First-principles data

With r2SCAN+rVV10, we obtain for Cs2Pt3Po4 [Fmmm] an electric field gradient Vzz at Cs of 6.70 ×10²¹ V/m², an asymmetry parameter of the electric field gradient at Cs of 0.36, an absolute value of the nuclear quadrupole coupling constant of cesium of 0.556 MHz, a highest ν_NQR(Cs) of 0.117 MHz, an electric field gradient Vzz at Po of -4.44 ×10²¹ V/m² and an asymmetry parameter of the electric field gradient at Po of 0.66.
Calculations on La2RhZnIn [P2_1/m] with r²SCAN yield an electric field gradient Vzz at In of 4.24 ×10²¹ V/m², an asymmetry parameter of the electric field gradient at In of 0.06, an absolute value of the nuclear quadrupole coupling constant of indium of 79.2 MHz and a highest ν_NQR(In) of 13.2 MHz.
With r2SCAN+rVV10, we obtain for LaRhBi2 [C2/c] an electric field gradient Vzz at Bi of 49.1 ×10²¹ V/m², an asymmetry parameter of the electric field gradient at Bi of 0.86, an absolute value of the nuclear quadrupole coupling constant of bismuth of 501 MHz and a highest ν_NQR(Bi) of 78.3 MHz.
Calculations on Ti3Fe3Ge2Si [P-62m] with r²SCAN yield an electric field gradient Vzz at Ge of 2.67 ×10²¹ V/m², an asymmetry parameter of the electric field gradient at Ge of 0.14, an absolute value of the nuclear quadrupole coupling constant of germanium of 12.7 MHz, a highest ν_NQR(Ge) of 2.11 MHz, an electric field gradient Vzz at Si of -0.35 ×10²¹ V/m² and an asymmetry parameter of the electric field gradient at Si of 0.24.
Calculations on Sc3Ir2Zn [Cmmm] with r²SCAN yield an electric field gradient Vzz at Zn of -2.61 ×10²¹ V/m², an asymmetry parameter of the electric field gradient at Zn of 0.03, an absolute value of the nuclear quadrupole coupling constant of zinc of 7.69 MHz and a highest ν_NQR(Zn) of 2.31 MHz.
Calculations on La4AuGa [P2_1/m] with r²SCAN yield an electric field gradient Vzz at Ga of 3.73 ×10²¹ V/m², an asymmetry parameter of the electric field gradient at Ga of 0.32, an absolute value of the nuclear quadrupole coupling constant of gallium of 15.4 MHz and a highest ν_NQR(Ga) of 7.84 MHz.
With r²SCAN, we obtain for CaMoO4 [I4_1/amd] an electric field gradient Vzz at Ca of 2.80 ×10²¹ V/m², an asymmetry parameter of the electric field gradient at Ca of 0.00, an absolute value of the nuclear quadrupole coupling constant of calcium of 2.76 MHz, a highest ν_NQR(Ca) of 0.592 MHz, an electric field gradient Vzz at Mo of -5.40 ×10²¹ V/m² and an asymmetry parameter of the electric field gradient at Mo of 0.00.
Calculations on NiAgAs2 [P-3m1] with r²SCAN yield an electric field gradient Vzz at Ni of -0.76 ×10²¹ V/m², an asymmetry parameter of the electric field gradient at Ni of 0.00, an absolute value of the nuclear quadrupole coupling constant of nickel of 2.96 MHz, a highest ν_NQR(Ni) of 1.48 MHz, an electric field gradient Vzz at Ag of -6.78 ×10²¹ V/m² and an asymmetry parameter of the electric field gradient at Ag of 0.00.
Calculations on VOF [P2_1/c] with r2SCAN+U yield an electric field gradient Vzz at V of 3.16 ×10²¹ V/m², an asymmetry parameter of the electric field gradient at V of 0.42, an absolute value of the nuclear quadrupole coupling constant of vanadium of 3.98 MHz, a highest ν_NQR(V) of 0.837 MHz, an electric field gradient Vzz at O of -1.59 ×10²¹ V/m² and an asymmetry parameter of the electric field gradient at O of 0.81.
Calculations on RbTl2CaCl5 [Immm] with r2SCAN+rVV10 yield an electric field gradient Vzz at Rb of 1.67 ×10²¹ V/m², an asymmetry parameter of the electric field gradient at Rb of 0.93, an absolute value of the nuclear quadrupole coupling constant of rubidium of 5.38 MHz, a highest ν_NQR(Rb) of 3.05 MHz, an electric field gradient Vzz at Tl of -8.43 ×10²¹ V/m² and an asymmetry parameter of the electric field gradient at Tl of 0.55.
Calculations on TlAg2MnCl6 [P1] with r2SCAN+U+rVV10 yield an electric field gradient Vzz at Tl of 7.98 ×10²¹ V/m², an asymmetry parameter of the electric field gradient at Tl of 0.26, an electric field gradient Vzz at Mn of -0.46 ×10²¹ V/m², an asymmetry parameter of the electric field gradient at Mn of 0.65, an absolute value of the nuclear quadrupole coupling constant of manganese of 3.64 MHz and a highest ν_NQR(Mn) of 1.02 MHz.
With r2SCAN+rVV10, we obtain for BiCu2AlSe4 [I-42m] an electric field gradient Vzz at Bi of 14.6 ×10²¹ V/m², an asymmetry parameter of the electric field gradient at Bi of 0.00, an absolute value of the nuclear quadrupole coupling constant of bismuth of 149 MHz, a highest ν_NQR(Bi) of 24.8 MHz, an electric field gradient Vzz at Cu of 0.25 ×10²¹ V/m² and an asymmetry parameter of the electric field gradient at Cu of 0.00.
With r2SCAN+rVV10, we obtain for Cs8Au4Br3Cl [R-3m] an electric field gradient Vzz at Br of -0.26 ×10²¹ V/m², an asymmetry parameter of the electric field gradient at Br of 0.54, an absolute value of the nuclear quadrupole coupling constant of bromine of 1.97 MHz, a highest ν_NQR(Br) of 1.03 MHz, an electric field gradient Vzz at Cl of 0.054 ×10²¹ V/m² and an asymmetry parameter of the electric field gradient at Cl of 0.00.
With r2SCAN+rVV10, we obtain for NaIn2AlCl6 [P-3m1] an electric field gradient Vzz at Cl of 7.70 ×10²¹ V/m², an asymmetry parameter of the electric field gradient at Cl of 0.41, an absolute value of the nuclear quadrupole coupling constant of chlorine of 15.2 MHz and a highest ν_NQR(Cl) of 7.81 MHz.
Calculations on Zn2MnF6 [R3] with r2SCAN+U yield an electric field gradient Vzz at Mn of 1.97 ×10²¹ V/m², an asymmetry parameter of the electric field gradient at Mn of 0.00, an absolute value of the nuclear quadrupole coupling constant of manganese of 15.7 MHz and a highest ν_NQR(Mn) of 4.72 MHz.
With r²SCAN, we obtain for CsBaZnF6 [Imma] an electric field gradient Vzz at Cs of -11.7 ×10²¹ V/m², an asymmetry parameter of the electric field gradient at Cs of 0.46, an absolute value of the nuclear quadrupole coupling constant of cesium of 0.969 MHz, a highest ν_NQR(Cs) of 0.203 MHz, an electric field gradient Vzz at Ba of -12.1 ×10²¹ V/m² and an asymmetry parameter of the electric field gradient at Ba of 0.09.
Calculations on TlVO2F2 [P2_1/m] with r²SCAN yield an electric field gradient Vzz at Tl of -5.95 ×10²¹ V/m², an asymmetry parameter of the electric field gradient at Tl of 0.39, an electric field gradient Vzz at V of 4.57 ×10²¹ V/m², an asymmetry parameter of the electric field gradient at V of 0.88, an absolute value of the nuclear quadrupole coupling constant of vanadium of 5.75 MHz and a highest ν_NQR(V) of 1.13 MHz.
With r²SCAN, we obtain for Y2IrCuC [P4/mmm] an electric field gradient Vzz at Y of -14.8 ×10²¹ V/m², an asymmetry parameter of the electric field gradient at Y of 0.58, an electric field gradient Vzz at Cu of -0.84 ×10²¹ V/m², an asymmetry parameter of the electric field gradient at Cu of 0.00, an absolute value of the nuclear quadrupole coupling constant of copper of 4.47 MHz and a highest ν_NQR(Cu) of 2.24 MHz.
With r2SCAN+U, we obtain for CsTl2NpCl6 [P21/c] an electric field gradient Vzz at Cs of -7.28 ×10²¹ V/m², an asymmetry parameter of the electric field gradient at Cs of 0.39, an absolute value of the nuclear quadrupole coupling constant of cesium of 0.604 MHz, a highest ν_NQR(Cs) of 0.127 MHz, an electric field gradient Vzz at Tl of 2.89 ×10²¹ V/m² and an asymmetry parameter of the electric field gradient at Tl of 0.20.
With r²SCAN, we obtain for LaSbO4 [P2_1/c] an electric field gradient Vzz at La of 18.1 ×10²¹ V/m², an asymmetry parameter of the electric field gradient at La of 0.50, an absolute value of the nuclear quadrupole coupling constant of lanthanum of 89.9 MHz, a highest ν_NQR(La) of 18.8 MHz, an electric field gradient Vzz at Sb of 7.28 ×10²¹ V/m² and an asymmetry parameter of the electric field gradient at Sb of 0.06.
Calculations on Zr3Zn3C [Fd-3m] with r²SCAN yield an electric field gradient Vzz at Zr of -12.8 ×10²¹ V/m², an asymmetry parameter of the electric field gradient at Zr of 0.17, an absolute value of the nuclear quadrupole coupling constant of zirconium of 54.6 MHz, a highest ν_NQR(Zr) of 16.3 MHz, an electric field gradient Vzz at C of -0.28 ×10²¹ V/m² and an asymmetry parameter of the electric field gradient at C of 0.00.
Calculations on Mg14HfZn [Amm2] with r²SCAN yield an electric field gradient Vzz at Hf of 4.66 ×10²¹ V/m², an asymmetry parameter of the electric field gradient at Hf of 0.03, an absolute value of the nuclear quadrupole coupling constant of hafnium of 379 MHz, a highest ν_NQR(Hf) of 81.3 MHz, an electric field gradient Vzz at Zn of -5.86 ×10²¹ V/m² and an asymmetry parameter of the electric field gradient at Zn of 0.00.
With r²SCAN, we obtain for LaY2Cu6 [P6/mmm] an electric field gradient Vzz at Cu of 5.86 ×10²¹ V/m², an asymmetry parameter of the electric field gradient at Cu of 0.41, an absolute value of the nuclear quadrupole coupling constant of copper of 31.2 MHz and a highest ν_NQR(Cu) of 16.0 MHz.
Calculations on Mg2ZnAl [Cm] with r²SCAN yield an electric field gradient Vzz at Zn of 0.63 ×10²¹ V/m², an asymmetry parameter of the electric field gradient at Zn of 0.26, an absolute value of the nuclear quadrupole coupling constant of zinc of 1.87 MHz, a highest ν_NQR(Zn) of 0.552 MHz, an electric field gradient Vzz at Al of -0.67 ×10²¹ V/m² and an asymmetry parameter of the electric field gradient at Al of 0.34.